DFT results

With LAK on r²SCAN geometries, we obtain for an In atom (bonded to 5 O; 2.58 Å from the defect) at interstitial H (charge +1; as a hydroxyl; nearest metals In at 2.6 Å, In at 2.7 Å, In at 2.8 Å, In at 2.9 Å and In at 3.1 Å) in amorphous In-Zn oxide (In:Zn = 5:1) (remark: such values missed their lab check, which had only other elements; a learned potential made the glass) a quadrupole coupling C_Q of ¹¹⁵In of -199 MHz. With DFT (r2SCAN), we obtain for an In atom (bonded to 5 O; 2.87 Å from the defect) at interstitial H (charge -1; as H on metal; nearest metals Zn at 1.6 Å, Zn at 1.7 Å, In at 2.9 Å, In at 3.3 Å and Zn at 3.6 Å) in amorphous In-Zn-O with In:Zn = 2:1 (remark: such values missed their lab check, which had only other elements; a learned potential made the glass; usually not the lowest form at this charge; includes a lasting rearrangement of the glass) a quadrupole coupling C_Q of ¹¹⁵In of 231 MHz and a field-gradient asymmetry η of 0.40.